| Compound | Space group | Method | Result |
|---|---|---|---|
| BaSr2CaNi | P4/mmm | r²SCAN | resistivity–mean free path product along the worst axis 33.1 ×10⁻¹⁶ Ω m²; spin polarisation of the current -21 % |
| Cu2CoTi3(PO4)6 | P1 | r2SCAN+U | per-atom electron population of the occupied P(3p) states 1.0; DOS-weighted average of E − E_VBM over occupied P 3p states -6.54 eV; per-atom electron population of the occupied O(2p) states 5.0; DOS-weighted average of E − E_VBM over occupied O 2p states -4.34 eV |